Computed values

Compound & Space group & Theory & Remark & K/G & Compressional wave velocity [km/s] & Shear wave velocity [km/s] & Average acoustic velocity [km/s] & Debye temperature θ$_D$ [K] & Minimum lattice thermal conductivity κ$_{min}$ [W/m-K] & expt. \\
\hline
Na2UF8 & I4/mmm & DFT (r2SCAN) & - & 2.31 & 3.12 & 1.63 & 1.83 & 224 & 0.60 & - \\
Mg2Hf2Ir3 & R-3m & DFT (r2SCAN) & metallic, and in good metals electrons carry most of the heat & 2.41 & 4.07 & 2.10 & 2.36 & 266 & 0.66 & - \\
C$_{12}$H$_2$AgCl$_2$N$_4$ & P2/c & r2SCAN+rVV10 & metallic, and in good metals electrons carry most of the heat & 2.49 & 4.14 & 2.11 & 2.37 & 304 & 0.86 & - \\
La$_3$Al$_4$Sn$_2$ & C2/m & DFT (r2SCAN) & metallic, and in good metals electrons carry most of the heat & 1.35 & 4.95 & 3.02 & 3.33 & 333 & 0.69 & - \\
LaCoGa & P21/c & DFT (r2SCAN) & metallic, and in good metals electrons carry most of the heat & 2.39 & 3.92 & 2.03 & 2.28 & 247 & 0.59 & - \\
CrTi5N6 & C2/m & DFT (r2SCAN) & metallic, and in good metals electrons carry most of the heat & 1.46 & 10.0 & 5.98 & 6.62 & 935 & 2.7 & - \\
BeGeAs2 & I-42d & DFT (r2SCAN) & - & 1.32 & 5.64 & 3.47 & 3.82 & 421 & 0.96 & - \\
Ba(O$_2$)F & Cm & DFT (r2SCAN) & - & 2.87 & 3.10 & 1.51 & 1.70 & 197 & 0.52 & - \\
Y$_3$In$_2$Al & P4/mmm & DFT (r2SCAN) & metallic, and in good metals electrons carry most of the heat & 2.31 & 4.20 & 2.20 & 2.46 & 249 & 0.55 & - \\
Sm$_3$NiSi$_2$ & Pnma & DFT (r2SCAN) & metallic, and in good metals electrons carry most of the heat & 1.76 & 4.43 & 2.52 & 2.80 & 292 & 0.65 & - \\
Pd17Se15 & Pm-3m & DFT (r2SCAN) & metallic, and in good metals electrons carry most of the heat & 3.17 & 4.36 & 2.06 & 2.31 & 258 & 0.66 & Debye temperature 233.3 K (polycrystal, calorimetric, heat capacity) \\
Ca2Au3Al4Si2 & Cmmm & DFT (r2SCAN) & metallic, and in good metals electrons carry most of the heat & 2.28 & 4.78 & 2.51 & 2.81 & 311 & 0.75 & - \\
Ba4PdCu & P2/m & r2SCAN+rVV10 & metallic, and in good metals electrons carry most of the heat & 2.29 & 2.12 & 1.11 & 1.25 & 104 & 0.19 & - \\
La$_3$Ag$_4$Ga$_2$ & C2/m & DFT (r2SCAN) & metallic, and in good metals electrons carry most of the heat & 3.22 & 3.36 & 1.58 & 1.77 & 182 & 0.43 & - \\
chalcopyrite-type silver iron sulfide & - & DFT (r2SCAN) & - & 4.10 & 4.39 & 1.89 & 2.13 & 231 & 0.60 & - \\
ordered BaRhGe$_{0.5}$Si$_{0.5}$ & P4mm & r2SCAN+rVV10 & metallic, and in good metals electrons carry most of the heat & 1.60 & 3.29 & 1.92 & 2.13 & 209 & 0.43 & - \\
Pb$_2$Cu$_3$O$_2$(NO$_3$)$_2$(SeO$_3$)$_2$ & Cmc2$_1$ & r2SCAN+rVV10 & - & 2.79 & 3.73 & 1.83 & 2.06 & 251 & 0.69 & - \\
Cr2C & P-31m & DFT (r2SCAN) & metallic, and in good metals electrons carry most of the heat & 1.28 & 7.23 & 4.48 & 4.94 & 673 & 1.9 & - \\
C$_{18}$H$_{13}$NO & C2/c & r2SCAN+rVV10 & - & 2.85 & 3.54 & 1.73 & 1.94 & 275 & 0.88 & - \\
potassium tetrathiophosphate & Pnma & r2SCAN+rVV10 & - & 1.88 & 4.18 & 2.33 & 2.60 & 260 & 0.56 & - \\
Rh$_5$Ir$_3$ & P4/mmm & DFT (r2SCAN) & metallic, and in good metals electrons carry most of the heat & 1.67 & 5.91 & 3.41 & 3.79 & 469 & 1.2 & - \\
Sr2MnAlS5 & P1 & DFT (r2SCAN) & - & 1.77 & 4.97 & 2.82 & 3.14 & 331 & 0.74 & - \\
CaYPdPt & F-43m & DFT (r2SCAN) & metallic, and in good metals electrons carry most of the heat & 2.61 & 4.01 & 2.02 & 2.26 & 244 & 0.59 & - \\
SrPrCuSe$_3$ & Pnma & r2SCAN+rVV10 & - & 1.80 & 3.93 & 2.22 & 2.47 & 249 & 0.54 & - \\